Calculated properties

* diffusive transport of chlorine along the Cu(111)/TiN(111) coincidence interface (TiN terminated by N), 4:3 surface unit cells, twist angle 30°, in-plane strain in TiN of -2.4% and -2.4%: DFT (r2SCAN) (remark: this method missed its lab check; an idealized interface) E_segr vs the solute in its ground-state site in bulk Cu (<0 = bound) -0.64 eV
* hydroxylated α-Al2O3(0001) surface (15.3 bridging OH nm⁻²), reaction O-AlEt2* + H2O → O-AlEt(OH)* + C2H6 (co-reactant's ligand exchange; following O-H* + AlEt3 → O-AlEt2* + C2H6; the grafted Al is bonded to one O and one OH of the surface), surface supercell of 1.37 nm²: r²SCAN+rVV10 (remark: not checked against measurements) adsorption energy of the reactant before it reacts (negative values mean binding) -0.70 eV, overall reaction energy, from separated reactants to separated products -1.81 eV, pre-desorption reaction energy, from separated reactants to adsorbed products -2.11 eV, product desorption energy 0.30 eV